{"compound": "tetragonal Ca2GaBi4", "space_group": "I4/mmm", "system": "neutral missing Bi atom, 28-atom cell, chemical potentials of the pure elements", "method": "MS0", "remark": "doubtful: it includes the strain energy of another functional's geometry", "formation energy [eV]": 0.88}